Simulation summary

compound, symmetry, system, theory, remark, result
amorphous InGaZnO4, -, "O atom (neighbours Ga at 1.89 Å (which has 4 O), Ga at 2.04 Å (5 O), Zn at 2.08 Å (4 O), Zn at 2.16 Å (4 O); 3.71 Å from the defect) at an O vacancy (charge +2; the missing O was bonded to 1 Ga and 2 Zn; nearest metals Zn at 2.3 Å, Zn at 3.0 Å, Ga at 3.4 Å, Zn at 3.5 Å and Ga at 3.6 Å)", HSE06 ΔSCF on r2SCAN geometries, "not checked against measurements; a learned potential made the glass; includes a lasting rearrangement of the glass; without the cell's charged background, about 0.2 eV higher per unit of positive charge", O 1s XPS binding energy shift vs. the mean over O atoms in the defect-free film 0.72 eV
HfO2/nitrided SiO2 bilayer on a (001)-oriented silicon substrate, -, O atom (bonded to 2 Si at 1.66 to 1.87 Å with an angle of 118°; 2.8 Å from the defect's centre; 1.3 Å into the amorphous SiO2 from the Si/SiO2 interface at the channel's upper face) at a Si dangling bond (backed by three Si) (charge -1; 0.5 Å into the Si from the Si/SiO2 interface at the channel's upper face) in a stack, HSE06 ΔSCF, atoms' shifts narrowly missed their lab check; one small model of the interface, O 1s core-level shift relative to the mean binding energy inside the defect-free amorphous SiO2 on the channel's upper face -2.56 eV
As-terminated GaAs(001)/Al2O3 heterostructure, -, O atom (bonded to 3 Al at 1.71 to 1.91 Å; 1.9 Å into the amorphous Al2O3 from the interface) in a stack, r2SCAN ΔSCF on HSE06 geometries, atoms' shifts narrowly missed their lab check; one small model of the interface, O 1s CLS vs. mean BE inside a-Al2O3 -0.56 eV
alpha-quartz SiO2, P3221, "Au on Si's site, charge -1, atom: O with 1 Si at 1.60 Å and 1 Au at 1.95 Å, 1.9 Å from the defect", HSE06 ΔSCF on r2SCAN geometries, such values missed their lab check, ΔBE(O 1s) vs. defect-free bulk -2.46 eV
amorphous indium gallium zinc oxide with an atomic ratio of In:Ga:Zn = 1:1:4, -, "O atom (neighbours Zn at 1.93 Å (which has 4 O), Zn at 1.96 Å (4 O), Zn at 1.98 Å (3 O), Zn at 2.01 Å (4 O); 2.6 Å from the defect) at an O vacancy holding one H (charge +1; as H on metal; the missing O was bonded to 1 In and 3 Zn; nearest metals Zn at 1.7 Å, Zn at 1.9 Å, In at 2.2 Å, Zn at 2.5 Å and Ga at 3.6 Å)", HSE06 ΔSCF on r2SCAN geometries, "not checked against measurements; a learned potential made the glass; without the cell's charged background, about 0.2 eV higher per unit of positive charge", O 1s XPS binding energy shift vs. the mean over O atoms in the defect-free film 0.11 eV
a-Ga2O3, -, "O atom (of a hydroxyl; neighbours Ga at 2.00 Å (which has 6 O), Ga at 2.00 Å (5 O), Ga at 2.32 Å (5 O); H at 1.006 Å; 1.01 Å from the defect) at interstitial H (charge +1; as a hydroxyl; nearest metals Ga at 2.4 Å, Ga at 2.5 Å, Ga at 2.6 Å, Ga at 2.6 Å and Ga at 2.7 Å)", LAK ΔSCF on r2SCAN geometries, "a learned potential made the glass; without the cell's charged background, about 0.2 eV higher per unit of positive charge", O 1s XPS binding energy shift vs. the mean over O atoms in the defect-free film 1.20 eV
amorphous indium gallium oxide with an atomic In:Ga ratio of 1:1, -, "O atom (neighbours Ga at 1.87 Å (which has 5 O), Ga at 1.89 Å (5 O), In at 2.07 Å (5 O); 3.64 Å from the defect) at an O vacancy (charge +2; the missing O was bonded to 3 In; nearest metals In at 1.9 Å, In at 2.3 Å, In at 2.4 Å, In at 3.1 Å and Ga at 3.2 Å)", LAK ΔSCF on r2SCAN geometries, "not checked against measurements; a learned potential made the glass; without the cell's charged background, about 0.2 eV higher per unit of positive charge", O 1s XPS binding energy shift vs. the mean over O atoms in the defect-free film -0.43 eV
amorphous In-Ga-Zn oxide (In:Ga:Zn = 4:2:3), -, "O atom (neighbours Zn at 1.91 Å (which has 4 O), Zn at 1.94 Å (4 O), In at 2.01 Å (5 O); 3.25 Å from the defect) at an O vacancy (charge +2; the missing O was bonded to 1 In, 1 Ga and 1 Zn; nearest metals Zn at 2.2 Å, In at 2.2 Å, Ga at 2.3 Å, Zn at 3.3 Å and In at 3.4 Å)", HSE06 ΔSCF on r2SCAN geometries, "not checked against measurements; a learned potential made the glass; without the cell's charged background, about 0.2 eV higher per unit of positive charge", O 1s XPS binding energy shift vs. the mean over O atoms in the defect-free film -1.03 eV
wurtzite ZnO, "P63mc, #186", "tellurium substituting for oxygen, charge 0, atom: O with 5 Zn at 2.00 to 2.59 Å, 5.1 Å from the defect", PBEsol ΔSCF on r2SCAN geometries, such values missed their lab check, ΔBE(O 1s) vs. defect-free bulk 0.04 eV
alpha-quartz GeO2, P3121, "vacancy of O next to interstitial H, charge +1, atom: O with 1 H at 1.01 Å and 2 Ge at 1.87 to 1.95 Å, 1.0 Å from the defect", r2SCAN ΔSCF, such values missed their lab check, ΔBE(O 1s) vs. defect-free bulk 2.55 eV; O 1s initial-state CLS vs. defect-free bulk 2.43 eV; core-hole screening component of the oxygen 1s XPS chemical shift vs. the defect-free crystal 0.12 eV
amorphous Ga-Zn oxide (Ga:Zn = 2:1), -, "O atom (of a hydroxyl; neighbours Ga at 1.91 Å (which has 4 O), Ga at 2.02 Å (4 O); H at 0.975 Å; 0.97 Å from the defect) at an O vacancy holding two H (charge +2; as one H on metal and a hydroxyl; the missing O was bonded to 3 Ga; nearest metals Ga at 1.6 Å, Ga at 2.0 Å, Ga at 2.7 Å, Ga at 3.4 Å and Ga at 3.4 Å)", LAK ΔSCF on r2SCAN geometries, "a learned potential made the glass; includes a lasting rearrangement of the glass; without the cell's charged background, about 0.2 eV higher per unit of positive charge", O 1s XPS binding energy shift vs. the mean over O atoms in the defect-free film 1.87 eV
amorphous gallium zinc oxide with an atomic Ga:Zn ratio of 1:5, -, "O atom (neighbours Zn at 1.96 Å (which has 4 O), Zn at 1.97 Å (4 O), Zn at 1.99 Å (3 O), Zn at 2.02 Å (5 O); 2.98 Å from the defect) at interstitial H (charge -1; as H on metal; nearest metals Zn at 1.7 Å, Zn at 1.8 Å, Zn at 2.6 Å, Zn at 3.3 Å and Zn at 3.3 Å)", HSE06 ΔSCF on r2SCAN geometries, "not checked against measurements; a learned potential made the glass; usually not the lowest form at this charge; without the cell's charged background, about 0.2 eV higher per unit of positive charge", O 1s XPS binding energy shift vs. the mean over O atoms in the defect-free film -0.07 eV
baddeleyite (ZrO2), -, "vanadium substituting for zirconium, charge +1, atom: O with 3 Zr at 2.06 to 2.14 Å, 2.8 Å from the defect", r2SCAN ΔSCF, such values missed their lab check, O 1s core-level shift relative to the same site in the perfect crystal -0.41 eV; O 1s XPS chemical shift vs. the mean of all oxygen sites in the defect-free crystal -0.19 eV; initial-state contribution to the O 1s core-level shift relative to the same site in the perfect crystal -0.38 eV; core-hole screening component of the oxygen 1s XPS chemical shift vs. the same crystallographic site in the defect-free crystal -0.03 eV
amorphous indium gallium zinc oxide with an atomic ratio of In:Ga:Zn = 3:1:2, -, "O atom (neighbours In at 2.05 Å (which has 5 O), In at 2.08 Å (5 O), In at 2.20 Å (6 O); 2.98 Å from the defect) at an O vacancy (charge +2; the missing O was bonded to 1 In, 1 Ga and 2 Zn; nearest metals Zn at 2.0 Å, Zn at 2.3 Å, In at 2.6 Å, Ga at 2.6 Å and In at 3.3 Å)", HSE06 ΔSCF on r2SCAN geometries, "not checked against measurements; a learned potential made the glass; without the cell's charged background, about 0.2 eV higher per unit of positive charge", O 1s XPS binding energy shift vs. the mean over O atoms in the defect-free film -0.46 eV
amorphous Al2O3 on (-201) β-Ga2O3, -, O atom (bonded to 4 Al at 1.92 to 1.98 Å; 3.5 Å into the amorphous Al2O3 from the interface) in a stack, PBEsol ΔSCF on HSE06 geometries, atoms' shifts narrowly missed their lab check; one small model of the interface; the glass has partly ordered; includes this model's interface dipole, O 1s XPS chemical shift from the mean line in the interior of the β-Ga2O3 layer -0.42 eV; initial-state part of the O 1s shift (relative to the mean line inside the β-Ga2O3) -1.25 eV; final-state (screening) part of the O 1s shift (relative to the mean line inside the β-Ga2O3) 0.83 eV
SiO2 on strained Si0.75Ge0.25(001) lattice-matched in plane to Si, -, O atom (bonded to 2 Si at 1.61 Å with an angle of 157°; 3.5 Å from the defect's centre; 2.2 Å into the amorphous SiO2 from the interface) at a Si dangling bond (backed by three Si) with As in place of the Si (charge 0; 0.6 Å into the Si0.75Ge0.25 from the interface) in a stack, r2SCAN ΔSCF on HSE06 geometries, atoms' shifts narrowly missed their lab check; one small model of the interface; the alloy is an ordered stand-in, XPS binding-energy shift of O 1s from the same atom's defect-free value -0.05 eV
SiO2 on Si(111), -, O atom (bonded to 1 H at 0.98 Å and 2 Si at 1.74 Å; bonded to the added H; 5.2 Å into the amorphous SiO2 from the interface) at interstitial H (charge +1; 5.1 Å into the amorphous SiO2 from the interface) in a stack, r2SCAN ΔSCF on HSE06 geometries, atoms' shifts narrowly missed their lab check; one small model of the interface; a final state kept from drawing electrons into an empty level, O 1s binding energy shift relative to the average inside the defect-free amorphous SiO2 4.07 eV
amorphous indium zinc oxide with an atomic In:Zn ratio of 1:1, -, "O atom (of a hydroxyl; neighbours Zn at 2.04 Å (which has 4 O), Zn at 2.05 Å (4 O), In at 2.24 Å (6 O); H at 0.970 Å; 0.97 Å from the defect) at interstitial H (charge +1; as a hydroxyl; nearest metals Zn at 2.5 Å, Zn at 2.5 Å, In at 2.8 Å, In at 2.9 Å and In at 3.1 Å)", HSE06 ΔSCF on r2SCAN geometries, "a learned potential made the glass; without the cell's charged background, about 0.2 eV higher per unit of positive charge", O 1s XPS binding energy shift vs. the mean over O atoms in the defect-free film 2.16 eV
Al2O3 on InGa3Zn2O8 (both amorphous), -, "O atom (bonded to 2 Ga at 1.88 to 2.13 Å, 1 Al at 1.94 Å and 1 In at 2.42 Å; 2.8 Å from the defect's centre; 0.2 Å into the amorphous InGa3Zn2O8 from the interface) at an O vacancy with added Cl (charge +1; 0.8 Å into the amorphous InGa3Zn2O8 from the interface) in a stack", r2SCAN ΔSCF on HSE06 geometries, atoms' shifts narrowly missed their lab check; one small model of the interface, O 1s binding energy shift relative to the average inside the defect-free amorphous InGa3Zn2O8 0.88 eV
(0001) surface of β-Si3N4 with NH2 and NH coverages of 6.0 and 6.0 nm⁻², -, "O atom (in C5HF6O2, which has no bond to the surface; bonded to C; accepting an H bond from N; one of 2 alike) of reacted hexafluoroacetylacetone (enol) (split into C5HF6O2 (with no bond to the surface) and H (on N)), coverage 0.67 × 10¹⁴ cm⁻²", HSE06 ΔSCF on r2SCAN+rVV10 geometries, not checked against measurements; other products may be lower, core-level O 1s binding-energy shift (relative to O bonded to C in gaseous Hhfac) -3.87 eV
"TaN(100) (cubic, clean, distorted)", -, "O atom (bonded to C, and to Ta of the surface; O-C 1.28 Å, O-surface Ta 2.10 Å; one of 2 alike) of intact adsorbed Mo(CO)6, coverage 0.65 × 10¹⁴ cm⁻²", r2SCAN ΔSCF on r2SCAN+rVV10 geometries, "not checked against measurements; the thin slab distorts; the surface is metastable, as it has a lower form; the slab is probably too thin, so it may be 0.4 eV off", "O 1s XPS chemical shift (work function of the adsorbate-free surface added) from O bound to C in gas-phase molybdenum hexacarbonyl -4.88 eV; initial-state part of the O 1s shift (relative to O bonded to C in gaseous hexacarbonylmolybdenum, after adding the adsorbate-free surface's work function) -2.17 eV; final-state (screening) part of the O 1s shift (relative to O bonded to C in gaseous hexacarbonylmolybdenum, after adding the adsorbate-free surface's work function) -2.71 eV"
amorphous indium gallium zinc oxide with an atomic ratio of In:Ga:Zn = 1:2:1, -, "O atom (neighbours Ga at 1.79 Å (which has 4 O), Zn at 1.92 Å (4 O), In at 2.13 Å (5 O); 2.84 Å from the defect) at an O vacancy holding one H (charge +1; as H on metal; the missing O was bonded to 2 In and 1 Ga; nearest metals In at 2.0 Å, In at 2.1 Å, Ga at 3.0 Å, In at 3.3 Å and Zn at 3.3 Å)", r2SCAN ΔSCF, "not checked against measurements; a learned potential made the glass; without the cell's charged background, about 0.2 eV higher per unit of positive charge", O 1s XPS binding energy shift vs. the mean over O atoms in the defect-free film 0.30 eV
cubic diamond (C), -, "substitutional oxygen next to substitutional tin, charge 0, atom: O with 2 C at 1.40 Å and 1 Sn at 1.88 Å, part of the defect", HSE06 ΔSCF on r2SCAN geometries, such values missed their lab check, ΔE_B(O 1s) relative to O_i (q = 0) 0.99 eV
amorphous indium gallium zinc oxide with an atomic ratio of In:Ga:Zn = 1:1:2, -, "O atom (neighbours Ga at 1.87 Å (which has 4 O), Zn at 1.91 Å (5 O), In at 2.13 Å (4 O), Zn at 2.16 Å (3 O); 2.5 Å from the defect) at interstitial H (charge -1; as H on metal; nearest metals Zn at 1.7 Å, Zn at 1.9 Å, In at 2.2 Å, Zn at 2.7 Å and Ga at 3.5 Å)", HSE06 ΔSCF on r2SCAN geometries, "not checked against measurements; a learned potential made the glass; usually not the lowest form at this charge; without the cell's charged background, about 0.2 eV higher per unit of positive charge", O 1s XPS binding energy shift vs. the mean over O atoms in the defect-free film 0.22 eV
Ru(0001) (clean surface), -, "O atom (in C9H9O3Ru; bonded to C; one of 3 alike) of the adsorbed product of the step Ru(dmbd)(CO)3 → C9H9O3Ru* + H* (Ru(dmbd)(CO)3 dissociates at a C-H bond of one of the diene's methyls; dmbd = 2,3-dimethylbutadiene), coverage 0.99 × 10¹⁴ cm⁻²", RPBE ΔSCF on r2SCAN+rVV10 geometries, "not checked against measurements; the product may have lower forms; a charge-transfer final state, so the main line may lie higher", work-function-corrected O 1s binding-energy shift (φ of the adsorbate-free surface added) relative to C-bound O in the free Ru(dmbd)(CO)3 molecule -0.87 eV
HfO2 on SiO2 (both amorphous), -, O atom (bonded to 1 Si at 1.63 Å and 1 Ti at 1.78 Å with an angle of 170°; bonded to the added Ti; 0.6 Å into the amorphous SiO2 from the interface) at Ti on Hf's site (charge 0; 0.4 Å into the amorphous HfO2 from the interface) in a stack, PBEsol ΔSCF on HSE06 geometries, atoms' shifts narrowly missed their lab check; one small model of the interface, "XPS binding-energy shift of O 1s from the same atom's defect-free value -0.30 eV; O 1s ΔBE, initial-state part (with defect minus without, same atom) 0.00 eV; final-state contribution to the O 1s core-level shift relative to the same atom without the defect -0.30 eV"
pristine CoSi2(111) terminated by a complete Si–Co–Si triple layer, -, "O atom (bonded to N, and to Si of the surface) of intact adsorbed N2O, coverage 0.91 × 10¹⁴ cm⁻²", r2SCAN ΔSCF on r2SCAN+rVV10 geometries, "not checked against measurements; at best metastable, as a reacted form is lower", "O 1s binding energy shift relative to O bonded to N in gas-phase N2O (work function of the adsorbate-free surface added) -5.16 eV; O 1s CLS in the initial-state approximation, relative to O bonded to N in gas-phase N2O, after addition of the adsorbate-free slab's work function -0.61 eV; electronic relaxation part of the work-function-corrected oxygen 1s XPS shift vs. O attached to N in N2O vapour (Φ of the adsorbate-free surface added) -4.55 eV"
amorphous indium gallium zinc oxide with an atomic ratio of In:Ga:Zn = 10:1:1, -, "O atom (neighbours In at 2.08 Å (which has 5 O), In at 2.20 Å (5 O), In at 2.27 Å (6 O)), quenched structure 1, no defects", HSE06 ΔSCF on r2SCAN geometries, not checked against measurements; a learned potential made the glass, O 1s XPS binding energy shift vs. the mean over O atoms in the defect-free film -0.19 eV
m-phase HfO2(010) film between TiN(001) contacts with 7.5 added oxygen atoms per square nanometer, -, O atom (bonded to 3 Hf at 2.07 to 2.23 Å and 1 La at 2.30 Å; bonded to the added La; 4.8 Å into the monoclinic HfO2(010) from the electrode's outer plane) at La on Hf's site (3.0 Å into the monoclinic HfO2(010) from the electrode's outer plane) in a stack, PBEsol ΔSCF on r2SCAN geometries, atoms' shifts narrowly missed their lab check; one small model of the interface; includes a wider rearrangement of the stack, "XPS binding-energy shift of O 1s from the same atom's defect-free value -0.85 eV; O 1s ΔBE, initial-state part (with defect minus without, same atom) -0.74 eV; final-state contribution to the O 1s core-level shift relative to the same atom without the defect -0.11 eV"
c-Si, -, "substitutional nitrogen next to oxygen in an interstitial position, charge +1, atom: O with 2 Si at 1.61 to 1.65 Å, part of the defect", r2SCAN ΔSCF, such values missed their lab check; one k-point can split like atoms by about 0.3 eV, ΔE_B(O 1s) relative to O_i (q = 0) 0.67 eV; O 1s initial-state CLS vs. O_i (q = 0) 0.72 eV; final-state contribution to the O 1s core-level shift relative to interstitial O in charge state 0 -0.05 eV
amorphous In-Zn oxide (In:Zn = 1:3), -, "O atom (neighbours Zn at 1.98 Å (which has 4 O), In at 2.06 Å (5 O), Zn at 2.07 Å (4 O), In at 2.17 Å (5 O); 3.47 Å from the defect) at an O vacancy (charge +2; the missing O was bonded to 1 In and 3 Zn; nearest metals Zn at 1.7 Å, In at 2.0 Å, Zn at 2.6 Å, Zn at 3.1 Å and Zn at 3.2 Å)", LAK ΔSCF on r2SCAN geometries, "not checked against measurements; a learned potential made the glass; without the cell's charged background, about 0.2 eV higher per unit of positive charge", O 1s XPS binding energy shift vs. the mean over O atoms in the defect-free film -0.51 eV
In-terminated InAs(001)/Al2O3 heterostructure, -, O atom (bonded to 3 Al at 1.78 to 1.82 Å; 1.4 Å into the amorphous Al2O3 from the interface) in a stack, r2SCAN ΔSCF on HSE06 geometries, atoms' shifts narrowly missed their lab check; one small model of the interface, O 1s CLS vs. mean BE inside a-Al2O3 0.13 eV